Calculated properties

[PET-OMat-S (machine-learned potential)] MnFe2(0001) surface (#164), slab thickness = 11.9 Å: surface energy = 2.76 J/m²
[DFT (PBE)] HfTiSi2 (Pmn21), (100) surface, 5.5 Å film: surface energy = 1.90 J/m²
[DFT (PBE)] caesium hexafluorosilicate(110) surface (#225), slab thickness = 6.3 Å: electron affinity = 0.52 eV
[PW91] rocksalt calcium monotelluride, neutral interstitial copper atom, 32-atom cell, Te-rich growth conditions: formation energy = 2.05 eV